{"compound": "free pair of neutral fluorine and selenium atoms", "system": "lowest electronic state found, head-on collision, by centre-of-mass energy", "method": "scalar-relativistic ωB97M-V", "remark": "not checked against measurements", "distance of closest approach (at 1 eV) [Å]": 1.356, "distance of closest approach (at 3 eV) [Å]": 1.305, "distance of closest approach (at 10 eV) [Å]": 1.194, "distance of closest approach (at 30 eV) [Å]": 1.042, "distance of closest approach (at 100 eV) [Å]": 0.841, "distance of closest approach (at 300 eV) [Å]": 0.636}
{"compound": "amorphous In-Ga-Zn oxide (In:Ga:Zn = 1:1:2)", "system": "O atom (bonded to 1 In, 1 Ga and 2 Zn; to 1 In, 1 Ga and 1 Zn without the defect; 2.09 Å from the defect) at an O vacancy (charge +2; the missing O was bonded to 2 Ga and 1 Zn; nearest metals Ga at 1.7 Å, Zn at 1.9 Å, Ga at 1.9 Å, Zn at 3.3 Å and In at 3.3 Å)", "method": "r2SCAN meta-GGA", "remark": "such values missed their lab check; a learned potential made the glass; the structure isn't a minimum in HSE06; includes a lasting rearrangement of the glass", "quadrupole coupling C_Q of ¹⁷O [MHz]": 3.29, "field-gradient asymmetry η": 0.23}